Computed values

## TlInSe (C2/m)
DFT-PBEsol results
mean density of states in a window of roughly ±0.2 eV centred on EF: 0.235 states/eV per atom

## Fe2La3N3P2 (I4/mmm), (100) surface plane, 7.5 Å thin film
DFT-PBEsol results
mean density of states in a window of roughly ±0.2 eV centred on EF: 0.408 states/eV per atom